Calculated properties

a mean-field microkinetic model on optB88-vdW//rev-vdW-DF2 (worse than guessing on published processes) predicts that thermal ALD of ScSi on Sc/Si-terminated ScSi(010) (axes c < a < b) from Sc(Me-amd)Cp2, then SiCl4, then H2 (doses: 10 Pa for 2 s then 100 Pa for 10 s then 100 Pa for 10 s, with 5 s purges, Me-amd: N,N'-dimethylacetamidinate) (remark: this model missed its lab check; the model has no silicide that is richer in Si; the precursor already loosens a ligand as it lands; the model has no sink for the precursor's carbon, so any that stays limits growth; some by-products' volatility is assumed; saturation is unsure, as dense layers rebuild the surface; no growth of ScSi, with solid ScCl3 favoured; that may be false, as this functional puts deposition too far uphill) has a net Sc atom uptake per ALD cycle at 100 °C of 0.00 atoms/nm².